Within r2SCAN, AgVTeO5 in P21/c is found to have a theoretical density of 5.46 g/cm^3, an energy above the convex hull of competing phases of -2 meV per atom and a cohesive energy of the solid of 4.56 eV/atom.
Within r2SCAN+rVV10, CaY2Te7 in Cmmm is found to have a theoretical density of 5.94 g/cm^3, an energy above the convex hull of competing phases of 73 meV per atom, a cohesive energy of the solid of 4.02 eV/atom and a N(E_F) of 0.27 per eV per atom.
Within r2SCAN+rVV10, SrAg2PbSe4 in I222 is found to have a theoretical density of 6.41 g/cm^3, an energy above the convex hull of competing phases of 126 meV per atom, a cohesive energy of the solid of 3.47 eV/atom and a N(E_F) of 0.30 per eV per atom.
Within r2SCAN, Th3AlC in Pm-3m is found to have a theoretical density of 9.48 g/cm^3, an energy above the convex hull of competing phases of 56 meV per atom, a cohesive energy of the solid of 6.08 eV/atom and a N(E_F) of 0.77 per eV per atom.
Na2(BF4)(BH4) in P1 was studied in r2SCAN, where its theoretical density equals 1.95 g/cm^3 and its cohesive energy of the solid equals 4.05 eV/atom.
Sr2ZnSiC6 in P-6m2 was studied in r2SCAN, where its theoretical density equals 3.79 g/cm^3, its energy above the convex hull of competing phases equals -40 meV per atom, its cohesive energy of the solid equals 5.79 eV/atom and its N(E_F) equals 0.31 per eV per atom.
Within r2SCAN, TiAlB4 in P6/mmm is found to have a theoretical density of 3.84 g/cm^3, an energy above the convex hull of competing phases of 71 meV per atom, a cohesive energy of the solid of 6.03 eV/atom and a N(E_F) of 0.28 per eV per atom.
NaTaO2F2 in Pnc2 was studied in r2SCAN, where its theoretical density equals 5.80 g/cm^3 and its cohesive energy of the solid equals 5.92 eV/atom.
In experiments on NaAlSiO4 (P63), the density is 2.623 g/cm³ (nepheline, 293 K). Within r2SCAN+rVV10, nepheline (NaAlSiO4) is found to have a theoretical density of 2.78 g/cm^3, an energy above the convex hull of competing phases of 30 meV per atom and a cohesive energy of the solid of 5.98 eV/atom.
Within r2SCAN+rVV10, SbOF in P41 is found to have a theoretical density of 5.16 g/cm^3 and a cohesive energy of the solid of 4.07 eV/atom.
Tl2Be3S4 in C222 was studied in r2SCAN, where its theoretical density equals 5.41 g/cm^3 and its cohesive energy of the solid equals 3.91 eV/atom.
Mg3CuAl3Si2 in P3m1 was studied in r2SCAN, where its theoretical density equals 2.70 g/cm^3, its energy above the convex hull of competing phases equals 87 meV per atom, its cohesive energy of the solid equals 3.32 eV/atom and its N(E_F) equals 0.20 per eV per atom.